Computed values

formula & case & theory & remark & ΔQ relative to Ru self-diffusion (ΔE$_{m}$ − E$_{b}$, vacancy mechanism, E$_{b}$ > 0 for attraction) [eV] \\
\hline
V at an Ru site in a-Ru$_{50}$Ti$_{50}$ & site-averaged & r2SCAN & this method missed its lab check; a learned potential made the glass; sites were chosen for an easy hop of the host's atom & 0.02 \\